{"formula": "PbNb2V2O11", "sg": "R-3m", "xc": "DFT-PBEsol", "onset of strong absorption (10 per μm) [eV]": 2.909, "reflectance at 589 nm [%]": 21.01, "refractive index at 589 nm": 2.693, "extinction coefficient at 589 nm": 0.001, "refractive index at 193 nm": 1.942, "extinction coefficient at 193 nm": 1.295}
{"formula": "AgGaP2SeS5", "sg": "P1", "xc": "HSE06+D3", "onset of strong absorption (10 per μm) [eV]": 3.674, "reflectance at 589 nm [%]": 20.77, "refractive index at 589 nm": 2.675, "extinction coefficient at 589 nm": 0.000, "refractive index at 193 nm": 2.749, "extinction coefficient at 193 nm": 1.384}
{"formula": "Ag2CdSnTe3Se", "sg": "Cm", "xc": "mBJ", "onset of strong absorption (10 per μm) [eV]": 1.593, "reflectance at 589 nm [%]": 23.91, "refractive index at 589 nm": 2.715, "extinction coefficient at 589 nm": 0.687, "refractive index at 193 nm": 1.770, "extinction coefficient at 193 nm": 1.851}
{"formula": "SnSTe", "sg": "#14", "xc": "LAK", "onset of strong absorption (10 per μm) [eV]": 2.120, "reflectance at 589 nm [%]": 29.29, "refractive index at 589 nm": 3.291, "extinction coefficient at 589 nm": 0.451, "refractive index at 193 nm": 1.824, "extinction coefficient at 193 nm": 1.894}
{"formula": "pyrochlore Sc2Si2O7", "sg": "Fd-3m", "xc": "hybrid DFT (HSE06)", "onset of strong absorption (10 per μm) [eV]": 6.453, "reflectance at 589 nm [%]": 10.25, "refractive index at 589 nm": 1.942, "extinction coefficient at 589 nm": 0.000, "refractive index at 193 nm": 2.496, "extinction coefficient at 193 nm": 0.142, "measured": "Sc2Si2O7 (thortveitite, C2/m): refractive index = 1.793 (single crystal, at 589 nm, middle principal value)"}
{"formula": "MgZn2Se2S", "sg": "Cm", "xc": "PBE0", "onset of strong absorption (10 per μm) [eV]": 4.799, "reflectance at 589 nm [%]": 15.00, "refractive index at 589 nm": 2.264, "extinction coefficient at 589 nm": 0.000, "refractive index at 193 nm": 3.026, "extinction coefficient at 193 nm": 0.976}
{"formula": "Na2Te2AsPO10", "sg": "#1", "xc": "DFT (r2SCAN)", "onset of strong absorption (10 per μm) [eV]": 4.419, "reflectance at 589 nm [%]": 10.26, "refractive index at 589 nm": 1.942, "extinction coefficient at 589 nm": 0.000, "refractive index at 193 nm": 2.026, "extinction coefficient at 193 nm": 0.983}
{"formula": "Mg2GaIn3O8", "sg": "R3m", "xc": "BEEF-vdW", "onset of strong absorption (10 per μm) [eV]": 3.488, "reflectance at 589 nm [%]": 13.31, "refractive index at 589 nm": 2.147, "extinction coefficient at 589 nm": 0.057, "refractive index at 193 nm": 2.005, "extinction coefficient at 193 nm": 0.636}
{"formula": "YGa2AlN4", "sg": "Pmm2", "xc": "N12", "onset of strong absorption (10 per μm) [eV]": 3.203, "reflectance at 589 nm [%]": 21.97, "refractive index at 589 nm": 2.765, "extinction coefficient at 589 nm": 0.004, "refractive index at 193 nm": 2.055, "extinction coefficient at 193 nm": 1.769}
{"formula": "Na10CuAgAs4", "sg": "P2/m", "xc": "hybrid DFT (HSE06)", "onset of strong absorption (10 per μm) [eV]": 2.131, "reflectance at 589 nm [%]": 31.86, "refractive index at 589 nm": 3.539, "extinction coefficient at 589 nm": 0.414, "refractive index at 193 nm": 1.071, "extinction coefficient at 193 nm": 1.798}
{"formula": "Na3AsS4 (sodium thioarsenate)", "sg": "#31", "xc": "TPSS", "onset of strong absorption (10 per μm) [eV]": 3.254, "reflectance at 589 nm [%]": 12.47, "refractive index at 589 nm": 2.092, "extinction coefficient at 589 nm": 0.000, "refractive index at 193 nm": 2.640, "extinction coefficient at 193 nm": 1.155}
{"formula": "TiCuCsSe3", "sg": "#11", "xc": "hybrid DFT (HSE06)", "onset of strong absorption (10 per μm) [eV]": 1.804, "reflectance at 589 nm [%]": 32.74, "refractive index at 589 nm": 3.268, "extinction coefficient at 589 nm": 1.104, "refractive index at 193 nm": 2.054, "extinction coefficient at 193 nm": 1.269}
{"formula": "Ba4Si3GeN8", "sg": "#81", "xc": "TASK", "onset of strong absorption (10 per μm) [eV]": 4.179, "reflectance at 589 nm [%]": 14.68, "refractive index at 589 nm": 2.242, "extinction coefficient at 589 nm": 0.000, "refractive index at 193 nm": 2.564, "extinction coefficient at 193 nm": 0.898}
{"formula": "La2W3O12 (lanthanum(III) tungstate)", "sg": "#15", "xc": "BEEF-vdW", "onset of strong absorption (10 per μm) [eV]": 4.112, "reflectance at 589 nm [%]": 14.42, "refractive index at 589 nm": 2.224, "extinction coefficient at 589 nm": 0.000, "refractive index at 193 nm": 1.962, "extinction coefficient at 193 nm": 0.976}
{"formula": "Sb4SiSe8", "sg": "F-43m", "xc": "TPSSh", "onset of strong absorption (10 per μm) [eV]": 1.939, "reflectance at 589 nm [%]": 38.94, "refractive index at 589 nm": 4.210, "extinction coefficient at 589 nm": 0.662, "refractive index at 193 nm": 1.101, "extinction coefficient at 193 nm": 1.915}
{"formula": "K4TlCs3S4", "sg": "#6", "xc": "TASK", "onset of strong absorption (10 per μm) [eV]": 3.704, "reflectance at 589 nm [%]": 9.471, "refractive index at 589 nm": 1.889, "extinction coefficient at 589 nm": 0.000, "refractive index at 193 nm": 1.857, "extinction coefficient at 193 nm": 0.619}
{"formula": "Pb8Se3Te5", "sg": "P2/m", "xc": "LAK", "onset of strong absorption (10 per μm) [eV]": 1.750, "reflectance at 589 nm [%]": 58.09, "refractive index at 589 nm": 6.586, "extinction coefficient at 589 nm": 2.304, "refractive index at 193 nm": 1.022, "extinction coefficient at 193 nm": 0.965}
{"formula": "InSb2O4Br", "sg": "P4/mmm", "xc": "hybrid DFT (HSE06)", "onset of strong absorption (10 per μm) [eV]": 3.616, "reflectance at 589 nm [%]": 18.30, "refractive index at 589 nm": 2.495, "extinction coefficient at 589 nm": 0.000, "refractive index at 193 nm": 2.468, "extinction coefficient at 193 nm": 2.132}
{"formula": "NbTaGa2Sr2O10", "sg": "#2", "xc": "hybrid DFT (HSE06)", "onset of strong absorption (10 per μm) [eV]": 5.613, "reflectance at 589 nm [%]": 9.954, "refractive index at 589 nm": 1.922, "extinction coefficient at 589 nm": 0.000, "refractive index at 193 nm": 2.254, "extinction coefficient at 193 nm": 1.025}
{"formula": "Ge4SeTe2S", "sg": "#8", "xc": "B3PW91", "remark": "doubtful", "onset of strong absorption (10 per μm) [eV]": 1.525, "reflectance at 589 nm [%]": 64.05, "refractive index at 589 nm": 7.199, "extinction coefficient at 589 nm": 3.587, "refractive index at 193 nm": 1.315, "extinction coefficient at 193 nm": 2.298}
{"formula": "Ag2Sc2Sr2Te3Se3", "sg": "#38", "xc": "hybrid DFT (HSE06)", "onset of strong absorption (10 per μm) [eV]": 2.506, "reflectance at 589 nm [%]": 28.07, "refractive index at 589 nm": 3.251, "extinction coefficient at 589 nm": 0.086, "refractive index at 193 nm": 1.981, "extinction coefficient at 193 nm": 1.854}
{"formula": "ullmannite-type BiIrSe", "xc": "TASK", "onset of strong absorption (10 per μm) [eV]": 1.585, "reflectance at 589 nm [%]": 54.75, "refractive index at 589 nm": 5.572, "extinction coefficient at 589 nm": 2.464, "refractive index at 193 nm": 1.776, "extinction coefficient at 193 nm": 2.343}
{"formula": "AlGa2BiN4", "sg": "#40", "xc": "BEEF-vdW", "onset of strong absorption (10 per μm) [eV]": 1.769, "reflectance at 589 nm [%]": 34.01, "refractive index at 589 nm": 3.032, "extinction coefficient at 589 nm": 1.456, "refractive index at 193 nm": 1.843, "extinction coefficient at 193 nm": 1.731}
{"formula": "Cu4Ge2Te3Se3", "sg": "#1", "xc": "DFT (r2SCAN)", "onset of strong absorption (10 per μm) [eV]": 1.011, "reflectance at 589 nm [%]": 35.61, "refractive index at 589 nm": 3.230, "extinction coefficient at 589 nm": 1.474, "refractive index at 193 nm": 2.046, "extinction coefficient at 193 nm": 1.926}
{"formula": "PtS2 (platinum disulfide)", "sg": "#186", "xc": "HSE06+D3(BJ)", "onset of strong absorption (10 per μm) [eV]": 2.239, "reflectance at 589 nm [%]": 40.60, "refractive index at 589 nm": 4.493, "extinction coefficient at 589 nm": 0.292, "refractive index at 193 nm": 2.083, "extinction coefficient at 193 nm": 0.831}
{"formula": "CaSnGeP2", "sg": "R3m", "xc": "BEEF-vdW", "onset of strong absorption (10 per μm) [eV]": 1.044, "reflectance at 589 nm [%]": 43.38, "extinction coefficient at 589 nm": 1.363, "refractive index at 193 nm": 0.621, "extinction coefficient at 193 nm": 2.018}
{"formula": "MgAs2P2", "sg": "#14", "xc": "evGW0@r2SCAN", "onset of strong absorption (10 per μm) [eV]": 2.360, "reflectance at 589 nm [%]": 32.28, "refractive index at 589 nm": 3.615, "extinction coefficient at 589 nm": 0.236, "refractive index at 193 nm": 2.206, "extinction coefficient at 193 nm": 2.666}
{"formula": "Au2SiO3", "sg": "Cc", "xc": "DFT (r2SCAN)", "onset of strong absorption (10 per μm) [eV]": 3.051, "reflectance at 589 nm [%]": 18.16, "refractive index at 589 nm": 2.482, "extinction coefficient at 589 nm": 0.086, "refractive index at 193 nm": 1.922, "extinction coefficient at 193 nm": 1.022}
{"formula": "Ge8Se2TeS5", "sg": "#8", "xc": "evGW@r2SCAN", "remark": "doubtful", "onset of strong absorption (10 per μm) [eV]": 0.908, "reflectance at 589 nm [%]": 63.05, "refractive index at 589 nm": 5.019, "extinction coefficient at 589 nm": 4.255, "refractive index at 193 nm": 1.412, "extinction coefficient at 193 nm": 2.130}
{"formula": "Os4Si3Ge", "sg": "R3", "xc": "GW (G0W0@PBEsol)", "onset of strong absorption (10 per μm) [eV]": 1.333, "reflectance at 589 nm [%]": 47.05, "refractive index at 589 nm": 5.031, "extinction coefficient at 589 nm": 1.279, "refractive index at 193 nm": 3.318, "extinction coefficient at 193 nm": 2.150}
{"formula": "MgP4 (magnesium tetraphosphide)", "sg": "#14", "xc": "DFT-PBEsol", "onset of strong absorption (10 per μm) [eV]": 2.084, "reflectance at 589 nm [%]": 36.66, "refractive index at 589 nm": 4.006, "extinction coefficient at 589 nm": 0.485, "refractive index at 193 nm": 1.681, "extinction coefficient at 193 nm": 2.835}
{"formula": "B2CSe", "sg": "#122", "xc": "DFT-PBEsol", "onset of strong absorption (10 per μm) [eV]": 3.832, "reflectance at 589 nm [%]": 27.73, "refractive index at 589 nm": 3.225, "extinction coefficient at 589 nm": 0.008, "refractive index at 193 nm": 3.330, "extinction coefficient at 193 nm": 2.986}